Simulation summary

quadruple perovskite Cu3Fe4O12Tm in Im-3, #204
functional: r2SCAN+U
shear modulus: 101 GPa
Young's modulus: 262 GPa
Poisson coefficient: 0.29
ρ_calc: 6.49 g/cm³
bulk modulus B: 213 GPa
A_U: 0.00

Ba4In3Sn in Pmm2
functional: DFT (r2SCAN)
shear modulus: 14.2 GPa
Young's modulus: 35.9 GPa
Poisson coefficient: 0.26
ρ_calc: 5.09 g/cm³
bulk modulus B: 25.0 GPa
A_U: 0.32

Pt4Sc5Si6 in Immm, #71
functional: DFT (r2SCAN)
shear modulus: 83.4 GPa
Young's modulus: 210 GPa
Poisson coefficient: 0.26
ρ_calc: 7.85 g/cm³
bulk modulus B: 143 GPa
A_U: 0.13

Ni2PtSn4 in R-3m
functional: DFT (r2SCAN)
shear modulus: 52.2 GPa
Young's modulus: 136 GPa
Poisson coefficient: 0.30
ρ_calc: 9.77 g/cm³
bulk modulus B: 116 GPa
A_U: 0.37

BaTeSe3 in Pnma
functional: r2SCAN+rVV10
shear modulus: 15.0 GPa
Young's modulus: 38.4 GPa
Poisson coefficient: 0.28
ρ_calc: 5.33 g/cm³
bulk modulus B: 28.3 GPa
A_U: 0.83

InS6Se2Ti5 in C2/m, #12
functional: DFT (r2SCAN)
shear modulus: 39.9 GPa
Young's modulus: 99.0 GPa
Poisson coefficient: 0.24
ρ_calc: 4.32 g/cm³
bulk modulus B: 62.7 GPa
A_U: 0.34

CoIn2Pt9 in P4/mmm, #123
functional: DFT (r2SCAN)
shear modulus: 70.1 GPa
Young's modulus: 191 GPa
Poisson coefficient: 0.36
ρ_calc: 18.1 g/cm³
bulk modulus B: 226 GPa
A_U: 0.36

BiLaPd6 in P4/mmm, #123
functional: DFT (r2SCAN)
shear modulus: 42.3 GPa
Young's modulus: 114 GPa
Poisson coefficient: 0.35
ρ_calc: 11.4 g/cm³
bulk modulus B: 128 GPa
A_U: 0.18

TeTi5 in Cmmm, #65
functional: DFT (r2SCAN)
shear modulus: 39.8 GPa
Young's modulus: 106 GPa
Poisson coefficient: 0.33
ρ_calc: 5.69 g/cm³
bulk modulus B: 107 GPa
A_U: 8.4

Mg11Mn2O13 in Immm
functional: r2SCAN+U
shear modulus: 120 GPa
Young's modulus: 290 GPa
Poisson coefficient: 0.21
ρ_calc: 3.90 g/cm³
bulk modulus B: 165 GPa
A_U: 0.17

Au2SbSr2 in Immm, #71
functional: r2SCAN+rVV10
shear modulus: 18.8 GPa
Young's modulus: 50.7 GPa
Poisson coefficient: 0.35
ρ_calc: 8.49 g/cm³
bulk modulus B: 54.8 GPa
A_U: 0.85

O6Sc3Y in P2_1/m, #11
functional: DFT (r2SCAN)
shear modulus: 91.3 GPa
Young's modulus: 235 GPa
Poisson coefficient: 0.29
ρ_calc: 4.61 g/cm³
bulk modulus B: 181 GPa
A_U: 0.46

GaRh2V in I4/mmm, #139
functional: DFT (r2SCAN)
shear modulus: 89.6 GPa
Young's modulus: 238 GPa
Poisson coefficient: 0.33
ρ_calc: 9.99 g/cm³
bulk modulus B: 228 GPa
A_U: 0.76

AlAu2LaSi in P4/nmm, #129
functional: DFT (r2SCAN)
shear modulus: 51.5 GPa
Young's modulus: 134 GPa
Poisson coefficient: 0.30
ρ_calc: 9.69 g/cm³
bulk modulus B: 112 GPa
A_U: 0.57

Al8Rh2Ru in Immm, #71
functional: DFT (r2SCAN)
shear modulus: 72.7 GPa
Young's modulus: 188 GPa
Poisson coefficient: 0.29
ρ_calc: 5.36 g/cm³
bulk modulus B: 148 GPa
A_U: 0.98

yttrium sulfide in Ia-3, #206
functional: r2SCAN+rVV10
shear modulus: 27.7 GPa
Young's modulus: 73.5 GPa
Poisson coefficient: 0.32
ρ_calc: 3.59 g/cm³
bulk modulus B: 69.9 GPa
A_U: 0.03
experiment: Y2S3 (monoclinic, P21/m): density = 3.91 g/cm³

Ba2Zr6O13 in C2/m
functional: DFT (r2SCAN)
shear modulus: 48.5 GPa
Young's modulus: 128 GPa
Poisson coefficient: 0.32
ρ_calc: 5.34 g/cm³
bulk modulus B: 114 GPa
A_U: 0.85

Al2HfSc4 in R-3m, #166
functional: DFT (r2SCAN)
shear modulus: 37.6 GPa
Young's modulus: 96.0 GPa
Poisson coefficient: 0.28
ρ_calc: 4.56 g/cm³
bulk modulus B: 70.8 GPa
A_U: 1.7

AlNi5Se8 in F-43m, #216
functional: DFT (r2SCAN)
shear modulus: 34.7 GPa
Young's modulus: 91.2 GPa
Poisson coefficient: 0.31
ρ_calc: 6.01 g/cm³
bulk modulus B: 82.1 GPa
A_U: 0.54

Nb14S5 in Pnma, #62
functional: DFT (r2SCAN)
shear modulus: 88.1 GPa
Young's modulus: 230 GPa
Poisson coefficient: 0.30
ρ_calc: 7.76 g/cm³
bulk modulus B: 196 GPa
A_U: 0.03

Sr4Se3 in R-3m
functional: r2SCAN+rVV10
shear modulus: 19.2 GPa
Young's modulus: 48.7 GPa
Poisson coefficient: 0.27
ρ_calc: 4.06 g/cm³
bulk modulus B: 34.9 GPa
A_U: 0.10

Mg2Pd3Al in Cmmm
functional: DFT (r2SCAN)
shear modulus: 37.7 GPa
Young's modulus: 102 GPa
Poisson coefficient: 0.36
ρ_calc: 7.19 g/cm³
bulk modulus B: 118 GPa
A_U: 3.6

Sc5PtIn4 in P4/mmm
functional: DFT (r2SCAN)
shear modulus: 36.5 GPa
Young's modulus: 94.9 GPa
Poisson coefficient: 0.30
ρ_calc: 6.79 g/cm³
bulk modulus B: 78.6 GPa
A_U: 1.5

N11Si6Sm3 in P4bm, #100
functional: DFT (r2SCAN)
shear modulus: 107 GPa
Young's modulus: 262 GPa
Poisson coefficient: 0.23
ρ_calc: 5.29 g/cm³
bulk modulus B: 159 GPa
A_U: 0.27

MgMn6O12 in Cc, #9
functional: r2SCAN+U
shear modulus: 80.3 GPa
Young's modulus: 199 GPa
Poisson coefficient: 0.24
ρ_calc: 4.61 g/cm³
bulk modulus B: 110 GPa
A_U: 1.3

Ag2Cu2O6Te in C2/m, #12
functional: DFT (r2SCAN)
shear modulus: 25.0 GPa
Young's modulus: 65.4 GPa
Poisson coefficient: 0.31
ρ_calc: 6.23 g/cm³
bulk modulus B: 39.1 GPa
A_U: 16

BiLaOTe2 in P4/nmm, #129
functional: r2SCAN+rVV10
shear modulus: 17.4 GPa
Young's modulus: 47.2 GPa
Poisson coefficient: 0.36
ρ_calc: 7.08 g/cm³
bulk modulus B: 52.0 GPa
A_U: 9.0

BaBiCa in I4/mmm, #139
functional: r2SCAN+rVV10
shear modulus: 21.4 GPa
Young's modulus: 51.8 GPa
Poisson coefficient: 0.21
ρ_calc: 5.50 g/cm³
bulk modulus B: 29.9 GPa
A_U: 0.50

SrTi3(BO3)4 in C2
functional: r2SCAN+U
shear modulus: 57.6 GPa
Young's modulus: 154 GPa
Poisson coefficient: 0.34
ρ_calc: 3.69 g/cm³
bulk modulus B: 144 GPa
A_U: 1.6

Al3FO6Sr2 in P-1, #2
functional: DFT (r2SCAN)
shear modulus: 49.8 GPa
Young's modulus: 125 GPa
Poisson coefficient: 0.26
ρ_calc: 3.74 g/cm³
bulk modulus B: 86.1 GPa
A_U: 0.10

AuMg2 in Pnma, #62
functional: DFT (r2SCAN)
shear modulus: 22.7 GPa
Young's modulus: 60.7 GPa
Poisson coefficient: 0.34
ρ_calc: 7.16 g/cm³
bulk modulus B: 55.6 GPa
A_U: 1.7

Cu4Y5Zn in P4/mmm, #123
functional: DFT (r2SCAN)
shear modulus: 36.6 GPa
Young's modulus: 94.0 GPa
Poisson coefficient: 0.28
ρ_calc: 6.01 g/cm³
bulk modulus B: 72.9 GPa
A_U: 0.03